First-principles data

We ran RPBE//rev-vdW-DF2 on F adatom on Si/Ti-terminated Ti5Si3(0001) (remark: the same calculation in rev-vdW-DF2 missed its lab check on binding energies; its magnetic state may differ from rev-vdW-DF2's; the program warned about an electronic state) and found that its free energy of adsorption with harmonic vibrational contributions at 200 °C and 10 Pa is -4.75 eV, its free energy of adsorption with harmonic vibrational contributions at 300 °C and 10 Pa is -4.54 eV and its free energy of adsorption with harmonic vibrational contributions at 400 °C and 10 Pa is -4.32 eV.

When NH3 adsorbed on Al/Ni-terminated NiAl(110) is calculated with r2SCAN+rVV10//rev-vdW-DF2 (remark: the same calculation in rev-vdW-DF2 missed its lab check on binding energies), the free energy of adsorption with harmonic vibrational contributions at 200 °C and 10 Pa is 0.12 eV, the free energy of adsorption with harmonic vibrational contributions at 300 °C and 10 Pa is 0.33 eV and the free energy of adsorption with harmonic vibrational contributions at 400 °C and 10 Pa is 0.54 eV.

We ran rev-vdW-DF2 on C2H4_ads on ruthenium (10-11) (remark: this method missed its lab check on binding energies) and found that its free energy of adsorption with harmonic vibrational contributions at 200 °C and 10 Pa is -0.45 eV, its free energy of adsorption with harmonic vibrational contributions at 300 °C and 10 Pa is -0.19 eV and its free energy of adsorption with harmonic vibrational contributions at 400 °C and 10 Pa is 0.06 eV.

We ran rev-vdW-DF2 on RhCp(CO)2 adsorbed on Rh(211) (remark: this method missed its lab check on binding energies; a bond is so stretched that an adsorbate may be little more than its pieces) and found that its free energy of adsorption with harmonic vibrational contributions at 200 °C and 10 Pa is -3.42 eV, its free energy of adsorption with harmonic vibrational contributions at 300 °C and 10 Pa is -3.12 eV and its free energy of adsorption with harmonic vibrational contributions at 400 °C and 10 Pa is -2.82 eV.

When SiH2I2 adsorbed on Si-terminated PtSi(011) (axes b < a < c) is calculated with optB88-vdW//rev-vdW-DF2 (remark: the same calculation in rev-vdW-DF2 missed its lab check on binding energies), the free energy of adsorption with harmonic vibrational contributions at 200 °C and 10 Pa is 0.62 eV, the free energy of adsorption with harmonic vibrational contributions at 300 °C and 10 Pa is 0.87 eV and the free energy of adsorption with harmonic vibrational contributions at 400 °C and 10 Pa is 1.12 eV.

We ran r2SCAN+rVV10//rev-vdW-DF2 on a CH3CCH surface species on tetragonal MoSi2(110) with Mo and Si in the outermost layer (remark: the same calculation in rev-vdW-DF2 missed its lab check on binding energies) and found that its free energy of adsorption with harmonic vibrational contributions at 200 °C and 10 Pa is -1.78 eV, its free energy of adsorption with harmonic vibrational contributions at 300 °C and 10 Pa is -1.50 eV and its free energy of adsorption with harmonic vibrational contributions at 400 °C and 10 Pa is -1.23 eV.

When HCl adsorbed on Si-terminated C49-TiSi2(021) (axes a < c < b) is calculated with rev-vdW-DF2 (remark: this method missed its lab check on binding energies), the free energy of adsorption with harmonic vibrational contributions at 200 °C and 10 Pa is 0.73 eV, the free energy of adsorption with harmonic vibrational contributions at 300 °C and 10 Pa is 0.92 eV and the free energy of adsorption with harmonic vibrational contributions at 400 °C and 10 Pa is 1.12 eV.

We ran r2SCAN+rVV10//rev-vdW-DF2 on Mo(C6H6)2 adsorbed on Mo(321) (remark: the same calculation in rev-vdW-DF2 missed its lab check on binding energies) and found that its free energy of adsorption with harmonic vibrational contributions at 200 °C and 10 Pa is -4.25 eV, its free energy of adsorption with harmonic vibrational contributions at 300 °C and 10 Pa is -3.99 eV and its free energy of adsorption with harmonic vibrational contributions at 400 °C and 10 Pa is -3.73 eV.

We ran r2SCAN+rVV10//rev-vdW-DF2 on CH4 on Al-terminated Al3Ta(110) (remark: the same calculation in rev-vdW-DF2 missed its lab check on binding energies) and found that its free energy of adsorption with harmonic vibrational contributions at 200 °C and 10 Pa is 0.66 eV, its free energy of adsorption with harmonic vibrational contributions at 300 °C and 10 Pa is 0.82 eV and its free energy of adsorption with harmonic vibrational contributions at 400 °C and 10 Pa is 0.96 eV.

When Al(CH3CH(CH3)O)(N(CH3)2)2 adsorbed on Al-terminated Al3Ti(110) is calculated with r2SCAN+rVV10//rev-vdW-DF2 (remark: the same calculation in rev-vdW-DF2 missed its lab check on binding energies), the free energy of adsorption with harmonic vibrational contributions at 200 °C and 10 Pa is -1.48 eV, the free energy of adsorption with harmonic vibrational contributions at 300 °C and 10 Pa is -1.13 eV and the free energy of adsorption with harmonic vibrational contributions at 400 °C and 10 Pa is -0.77 eV.

When WBr4 adsorbed on Si-terminated t-WSi2(112) is calculated with r2SCAN+rVV10//rev-vdW-DF2 (remark: the same calculation in rev-vdW-DF2 missed its lab check on binding energies; the surface itself rearranges), the free energy of adsorption with harmonic vibrational contributions at 200 °C and 10 Pa is -1.62 eV, the free energy of adsorption with harmonic vibrational contributions at 300 °C and 10 Pa is -1.33 eV and the free energy of adsorption with harmonic vibrational contributions at 400 °C and 10 Pa is -1.04 eV.

We ran optB88-vdW//rev-vdW-DF2 on SiI2 on the mixed nickel/silicon-terminated NiSi (111) surface (remark: the same calculation in rev-vdW-DF2 missed its lab check on binding energies; the surface itself rearranges; a bond is so stretched that an adsorbate may be little more than its pieces; some starts fell apart, so it may be short-lived) and found that its free energy of adsorption with harmonic vibrational contributions at 200 °C and 10 Pa is -1.28 eV, its free energy of adsorption with harmonic vibrational contributions at 300 °C and 10 Pa is -1.01 eV and its free energy of adsorption with harmonic vibrational contributions at 400 °C and 10 Pa is -0.74 eV.

We ran rev-vdW-DF2 on H2 adsorbed on Si-terminated Mo5Si3(110) (remark: this method missed its lab check on binding energies) and found that its free energy of adsorption with harmonic vibrational contributions at 200 °C and 10 Pa is 0.63 eV, its free energy of adsorption with harmonic vibrational contributions at 300 °C and 10 Pa is 0.76 eV and its free energy of adsorption with harmonic vibrational contributions at 400 °C and 10 Pa is 0.88 eV.

When Al(CH3CH(CH2)CH3)2(acac) adsorbed on Al-terminated RuAl(100) (acac: acetylacetonate) is calculated with optB88-vdW//rev-vdW-DF2 (remark: the same calculation in rev-vdW-DF2 missed its lab check on binding energies), the free energy of adsorption with harmonic vibrational contributions at 200 °C and 10 Pa is -1.49 eV, the free energy of adsorption with harmonic vibrational contributions at 300 °C and 10 Pa is -1.14 eV and the free energy of adsorption with harmonic vibrational contributions at 400 °C and 10 Pa is -0.79 eV.

We ran optB88-vdW//rev-vdW-DF2 on CH3NCCH2 adsorption on Si-terminated MnP-type RhSi(011), axes ordered b < a < c (remark: the same calculation in rev-vdW-DF2 missed its lab check on binding energies) and found that its free energy of adsorption with harmonic vibrational contributions at 200 °C and 10 Pa is -0.71 eV, its free energy of adsorption with harmonic vibrational contributions at 300 °C and 10 Pa is -0.41 eV and its free energy of adsorption with harmonic vibrational contributions at 400 °C and 10 Pa is -0.12 eV.

When CHCCCH adsorbed on Si-terminated IrSi(011) (axes b < a < c) is calculated with r2SCAN+rVV10//rev-vdW-DF2 (remark: the same calculation in rev-vdW-DF2 missed its lab check on binding energies), the free energy of adsorption with harmonic vibrational contributions at 200 °C and 10 Pa is -2.09 eV, the free energy of adsorption with harmonic vibrational contributions at 300 °C and 10 Pa is -1.80 eV and the free energy of adsorption with harmonic vibrational contributions at 400 °C and 10 Pa is -1.51 eV.

When Al(CH3CH(CH2)CH3)Br2 adsorbed on Al/Sc-terminated Al3Sc(111) is calculated with RPBE//rev-vdW-DF2 (remark: the same calculation in rev-vdW-DF2 missed its lab check on binding energies), the free energy of adsorption with harmonic vibrational contributions at 200 °C and 10 Pa is 0.62 eV, the free energy of adsorption with harmonic vibrational contributions at 300 °C and 10 Pa is 0.90 eV and the free energy of adsorption with harmonic vibrational contributions at 400 °C and 10 Pa is 1.18 eV.

We ran RPBE//rev-vdW-DF2 on CH2CHCCH adsorbed on Al/Ir-terminated IrAl(110) (remark: the same calculation in rev-vdW-DF2 missed its lab check on binding energies) and found that its free energy of adsorption with harmonic vibrational contributions at 200 °C and 10 Pa is -0.28 eV, its free energy of adsorption with harmonic vibrational contributions at 300 °C and 10 Pa is 0.03 eV and its free energy of adsorption with harmonic vibrational contributions at 400 °C and 10 Pa is 0.34 eV.

We ran rev-vdW-DF2 on adsorbed Al(CH3)2Cl on Al-terminated θ-CuAl2(001) (remark: this method missed its lab check on binding energies) and found that its free energy of adsorption with harmonic vibrational contributions at 200 °C and 10 Pa is -0.02 eV, its free energy of adsorption with harmonic vibrational contributions at 300 °C and 10 Pa is 0.24 eV and its free energy of adsorption with harmonic vibrational contributions at 400 °C and 10 Pa is 0.50 eV.

When Co(acac)3 adsorbed on Al/Co-terminated CoAl(110) (acac: acetylacetonate) is calculated with r2SCAN+rVV10//rev-vdW-DF2 (remark: the same calculation in rev-vdW-DF2 missed its lab check on binding energies; the slab's lower magnetic state isn't used), the free energy of adsorption with harmonic vibrational contributions at 200 °C and 10 Pa is -1.06 eV, the free energy of adsorption with harmonic vibrational contributions at 300 °C and 10 Pa is -0.68 eV and the free energy of adsorption with harmonic vibrational contributions at 400 °C and 10 Pa is -0.30 eV.

When CH2CCH2_ads on iridium (111) is calculated with r2SCAN+rVV10//rev-vdW-DF2 (remark: the same calculation in rev-vdW-DF2 missed its lab check on binding energies), the free energy of adsorption with harmonic vibrational contributions at 200 °C and 10 Pa is -1.66 eV, the free energy of adsorption with harmonic vibrational contributions at 300 °C and 10 Pa is -1.38 eV and the free energy of adsorption with harmonic vibrational contributions at 400 °C and 10 Pa is -1.11 eV.

We ran rev-vdW-DF2 on H2_ads on tungsten (110) (remark: this method missed its lab check on binding energies) and found that its free energy of adsorption with harmonic vibrational contributions at 200 °C and 10 Pa is 0.52 eV, its free energy of adsorption with harmonic vibrational contributions at 300 °C and 10 Pa is 0.71 eV and its free energy of adsorption with harmonic vibrational contributions at 400 °C and 10 Pa is 0.91 eV.

When CO2 adsorbed at the Ni-terminated (100) face of δ-Ni2Si, with axes b < a < c is calculated with r2SCAN+rVV10//rev-vdW-DF2 (remark: the same calculation in rev-vdW-DF2 missed its lab check on binding energies), the free energy of adsorption with harmonic vibrational contributions at 200 °C and 10 Pa is 0.48 eV, the free energy of adsorption with harmonic vibrational contributions at 300 °C and 10 Pa is 0.71 eV and the free energy of adsorption with harmonic vibrational contributions at 400 °C and 10 Pa is 0.95 eV.

We ran rev-vdW-DF2 on Al(C2H5)3 adsorbed on Al/Rh-terminated RhAl(110) (remark: this method missed its lab check on binding energies) and found that its free energy of adsorption with harmonic vibrational contributions at 200 °C and 10 Pa is -0.27 eV, its free energy of adsorption with harmonic vibrational contributions at 300 °C and 10 Pa is 0.04 eV and its free energy of adsorption with harmonic vibrational contributions at 400 °C and 10 Pa is 0.34 eV.